With HSE06 hybrid DFT, we obtain for Mg4CdTe5 (P21) a calculated least direct gap of 2.99 eV and a calculated band gap with spin-orbit coupling of 2.70 eV.
Calculations on ZnNi3B (Pm-3m) with r2SCAN meta-GGA yield a shear modulus of 47 GPa and a Young's modulus of 129 GPa.
With RPBE, we obtain for ZnY2 (Pnma) (compare: mixture) a volume in RPBE of 26.98 Å³ per atom and a formation energy in RPBE of -0.250 eV per atom.
With HSE06, as a correction to r²SCAN+rVV10, we obtain for the (110) facet of Hf2PbO6 (P4_2/mnm) an ionisation energy by HSE06 of 8.63 eV and an electron affinity by HSE06 at the most stable face of 5.38 eV.
With r²SCAN+rVV10, we obtain for Hf20CsHTe8 (Pm) a density of 9.47 g/cm³, an energy above competing phases of 43 meV/atom, a cohesive energy of 5.73 eV/atom and a states at Fermi level of 0.50 per eV per atom.
With r2SCAN meta-GGA, we obtain for Hf2Sb (C2/m) a volume of 22.4 Å³ per atom.
Calculations on V4IrSc3O16 (P2) with r²SCAN+U yield a volume of 10.3 Å³ per atom.
Calculations on LiB24N24 (P-31m) with r²SCAN+D4 (remark: the magnetic order is undecided) yield a magnetic moment of 0.02 μB per atom.